DFT results

rearranged configuration of a-InGaZnO4 with surface OH after HF adsorption at 6.9 molecules/nm², removal of one surface atom as H2O(g), 1.16 nm² cell
functional: RPBE//r2SCAN+rVV10
remark: not checked against measurements; a rebuilt layer, which a real surface needn't reach; an upper bound; one patch of a glass that a learned potential made
minimum removal energy over the sites sampled, any ligands coming from the surface: 0.59 eV

H-adsorbed TiN(100) (θ = 11.2 H/nm², initially adsorbate-free surface), removal of one surface atom as TiH(g), 0.71 nm² cell
functional: rev-vdW-DF2//r2SCAN+rVV10
remark: not checked against measurements; a rebuilt layer, which a real surface needn't reach; an upper bound
minimum removal energy over the sites sampled, any ligands coming from the surface: 7.85 eV

F/Mo(100) with 15.2 F atoms nm⁻² adsorbed on the originally clean surface, removal of one surface atom as MoF4(g), 0.79 nm² cell
functional: r2SCAN+rVV10
remark: not checked against measurements; an upper bound; r2SCAN+rVV10's magnetism here may be an artefact
minimum removal energy over the sites sampled, any ligands coming from the surface: 4.81 eV

HCl-adsorbed a-HfO2 (10.0 HCl/nm², initially bare surface), removal of one surface atom as HfCl4(g), 1.20 nm² cell
functional: r2SCAN+rVV10
remark: not checked against measurements; a rebuilt layer, which a real surface needn't reach; an upper bound; one patch of a glass that a learned potential made
minimum removal energy over the sites sampled, any ligands coming from the surface: 1.56 eV

initially unpassivated, dimerized germanium (100) in the buckled p(2×2) structure, after adsorbing 12.5 hydrogen atoms per nm², removal of one surface atom as GeH4(g), 1.28 nm² cell
functional: r2SCAN+rVV10
remark: not checked against measurements; a rebuilt layer, which a real surface needn't reach; an upper bound
minimum removal energy over the sites sampled, any ligands coming from the surface: 1.20 eV

Br-adsorbed RuAl(110) (θ = 4.0 Br/nm², initially adsorbate-free surface), removal of one surface atom as Ru(g), 1.00 nm² cell
functional: RPBE//r2SCAN+rVV10
remark: not checked against measurements; an upper bound; r2SCAN+rVV10's magnetism here may be an artefact
minimum removal energy over the sites sampled, any ligands coming from the surface: 6.47 eV

initially clean AlN(10-10) with 1.1 nm⁻² of N replaced, each by 3 Br, removal of one surface atom as AlBr3(g), 0.93 nm² cell
functional: rev-vdW-DF2//r2SCAN+rVV10
remark: not checked against measurements; an upper bound
minimum removal energy over the sites sampled, any ligands coming from the surface: 6.59 eV

Br/Cu(110) with 11.2 Br atoms nm⁻² adsorbed on the originally clean surface, removal of one surface atom as CuBr(g), 0.72 nm² cell
functional: rev-vdW-DF2//r2SCAN+rVV10
remark: not checked against measurements; a rebuilt layer, which a real surface needn't reach; an upper bound
minimum removal energy over the sites sampled, any ligands coming from the surface: 2.73 eV

H/diamond(100), coverage 4.0 H nm⁻², adsorbed on the clean 2×1 reconstruction with symmetric dimers, removal of one surface atom as CH4(g), 1.01 nm² cell
functional: r2SCAN+rVV10
remark: not checked against measurements; an upper bound; its electronic state is in doubt; r2SCAN+rVV10's magnetism here may be an artefact
minimum removal energy over the sites sampled, any ligands coming from the surface: 9.31 eV

initially bare Au(100), after adsorbing 8.9 Br per nm², removal of one surface atom as AuBr2(g), 1.34 nm² cell
functional: RPBE//r2SCAN+rVV10
remark: not checked against measurements; a rebuilt layer, which a real surface needn't reach; an upper bound
minimum removal energy over the sites sampled, any ligands coming from the surface: 0.61 eV

initially pristine α-Al2O3(0001) with HBr adsorbed at 2.9 nm⁻², removal of one surface atom as H2O(g), 1.37 nm² cell
functional: HSE06//r2SCAN+rVV10
remark: not checked against measurements; an upper bound
minimum removal energy over the sites sampled, any ligands coming from the surface: 2.44 eV

initially bare InP(110), after adsorbing 16.3 F per nm², removal of one surface atom as PF3(g), 1.47 nm² cell
functional: r2SCAN+rVV10
remark: not checked against measurements; a rebuilt layer, which a real surface needn't reach; an upper bound
minimum removal energy over the sites sampled, any ligands coming from the surface: 0.56 eV

initially bare GaAs(110), after adsorbing 4.4 HF per nm², removal of one surface atom as GaF3(g), 1.35 nm² cell
functional: r2SCAN+rVV10
remark: not checked against measurements; an upper bound
minimum removal energy over the sites sampled, any ligands coming from the surface: 3.68 eV

Si0.5Ge0.5(100)-(2×1), with one H on each dimer atom, after replacing 3.3 H per nm² by Br, removal of one surface atom as SiBr(g), 1.23 nm² cell
functional: rev-vdW-DF2//r2SCAN+rVV10
remark: not checked against measurements; an upper bound; one random arrangement of the alloy
minimum removal energy over the sites sampled, any ligands coming from the surface: 5.17 eV

fluorinated (111) surface of MgO bearing 13.1 bridging F per nm², following replacement of 4.4 O per nm² by 2 F apiece, removal of one surface atom as MgF2(g), 0.92 nm² cell
functional: rev-vdW-DF2//r2SCAN+rVV10
remark: not checked against measurements; a rebuilt layer, which a real surface needn't reach; an upper bound
minimum removal energy over the sites sampled, any ligands coming from the surface: 4.21 eV

H-capped Si(100)-(2×1) dimer surface, one H per dimer atom, after F substitution of 3.4 H per square nanometre, removal of one surface atom as SiF2(g), 1.18 nm² cell
functional: HSE06//r2SCAN+rVV10
remark: not checked against measurements; an upper bound
minimum removal energy over the sites sampled, any ligands coming from the surface: 5.12 eV